First-principles data

compound & system & functional & remark & result \\
\hline
α-cristobalite SiO2 (101) with a trimethylsiloxy grafting density of 2.4 nm⁻² and a surface OH density of 2.4 nm⁻² & C atom (in a molecule with no bond to the surface; bonded to H, C and N; 0.5 Å above the adsorbate-free surface's top heavy atom) of intact adsorbed imidazole, 0.61 nm⁻² coverage & r2SCAN on r2SCAN+rVV10 geometries & one of several forms of this termination & Bader charge of C (ground state) 0.33 e; Bader charge of C (with the core hole, counting its charge) -0.74 e; adsorbate's gain of Bader electrons with the core hole (which overstates the charge transfer) 0.09 \\
β-Si3N4(0001) with 6.0 NH2 and 6.0 NH per nm² & C atom (in C4H13N2Si; bonded to 3 H and C; one of 3 alike) of the adsorbed product of the step N-SiH2(NHtBu)* + NH2 → N-SiH(NH2)(NHtBu)* + H (earlier: SiH2(NHtBu)2 binds at N-H and loses NHtBu as tBuNH2), coverage 0.67 per nm² & r2SCAN on r2SCAN+rVV10 geometries & the product may have lower forms & Bader charge of C (ground state) 0.05 e; Bader charge of C (with the core hole, counting its charge) -1.09 e; adsorbate's gain of Bader electrons with the core hole (which overstates the charge transfer) 0.08; range of the initial-state C 1s shifts over the like atoms (highest less lowest) 0.17 eV \\
hydroxylated monoclinic ZrO2(-111) surface (4.5 bridging OH/nm²) & C atom (bonded to 3 H and C) of intact adsorbed BuNH2, 0.75 nm⁻² coverage & r2SCAN on r2SCAN+rVV10 geometries & a bond of the surface opens & Bader charge of C (ground state) 0.07 e; Bader charge of C (with the core hole, counting its charge) -1.10 e; adsorbate's gain of Bader electrons with the core hole (which overstates the charge transfer) 0.07 \\
hydroxylated α-Al2O3(0001), with 15.3 bridging OH per nm² & C atom (bonded to 3 H and N; one of 6 alike) of intact adsorbed Al(NMe2)3, coverage 0.73 per nm² & r2SCAN on r2SCAN+rVV10 geometries & - & Bader charge of C (ground state) 0.42 e; Bader charge of C (with the core hole, counting its charge) -0.76 e; adsorbate's gain of Bader electrons with the core hole (which overstates the charge transfer) 0.08; range of the initial-state C 1s shifts over the like atoms (highest less lowest) 0.42 eV \\
fluorinated (001) surface of monoclinic HfO2 with a bridging F coverage of 7.6 nm⁻² & C atom (in C6H15O3Si; bonded to 3 H and C; one of 3 alike) of reacted Si(OEt)4 (split into C6H15O3Si (on Hf and O) and C2H5O (on Hf)), 0.95 nm⁻² coverage & r2SCAN on r2SCAN+rVV10 geometries & one of several forms of this termination; the surface is metastable, as it has a lower form; other products may be lower & Bader charge of C (ground state) -0.01 e; Bader charge of C (with the core hole, counting its charge) -1.12 e; adsorbate's gain of Bader electrons with the core hole (which overstates the charge transfer) 0.11; range of the initial-state C 1s shifts over the like atoms (highest less lowest) 0.33 eV \\
F-covered AlN(0001) (3 F per 4 topmost Al) & C atom (bonded to H and 2 C; C-C 1.39 Å) of intact adsorbed aniline, 1.00 nm⁻² coverage & r2SCAN on r2SCAN+rVV10 geometries & the slab has an unscreened polarization field; a bond of the surface opens & Bader charge of C (ground state) 0.15 e; Bader charge of C (with the core hole, counting its charge) -1.20 e; adsorbate's gain of Bader electrons with the core hole (which overstates the charge transfer) 0.17 \\
NH2- and H-passivated Si(100)-2×1 (one of each per dimer, NH2 lining one side of the row and H the other) & C atom (in C5H2F6O2; bonded to 3 F and C; one of 2 alike) of reacted hexafluoroacetylacetone (enol) (inserted into a surface Si-Si bond), 0.85 nm⁻² coverage & r2SCAN on r2SCAN+rVV10 geometries & other products may be lower; less sure, as electrons probably drifted into a level that the hole pulls down & Bader charge of C (with the core hole, counting its charge) 0.83 e; adsorbate's gain of Bader electrons with the core hole (which overstates the charge transfer) 0.16 \\
bare TiN(100) & C atom (bonded to H, 2 C and Ru; one of 5 alike) of intact adsorbed RuCpEt(CO)2, coverage 0.86 per nm² & r2SCAN on r2SCAN+rVV10 geometries & - & Bader charge of C (ground state) -0.14 e; range of the initial-state C 1s shifts over the like atoms (highest less lowest) 0.25 eV \\